DFT results

| Compound | Case | Method | Remark | Result |
|---|---|---|---|---|
| otherwise H-covered Si(001)-2×1 | reaction SiH3Cl(g) → SiH3* + Cl* (dissociative adsorption) at neighbouring atoms of two dimers in one row (bare Si and bare Si), 2.36 nm² cell | HSE06-D3(BJ)//r2SCAN+rVV10 | r2SCAN+rVV10 missed its lab check on barriers | activation barrier relative to the adsorbed state 0.15 eV; ETS relative to separated reactants -0.30 eV; reverse barrier 2.41 eV; effective energy barrier (largest climb from any state to any later state on the path) 0.15 eV |
| OH-terminated monoclinic HfO₂(1̄11) (2.3 terminal and 2.3 bridging OH nm⁻²) | reaction O-H* + Hf(NMe2)4 → O-Hf(NMe2)3* + HNMe2 (Hf(NMe2)4 = tetrakis(dimethylamido)hafnium), 1.31 nm² cell | rev-vdW-DF2//r2SCAN+rVV10 | r2SCAN+rVV10 missed its lab check on barriers | activation energy from the adsorbed state 0.30 eV; ETS relative to the separated reactants -2.11 eV |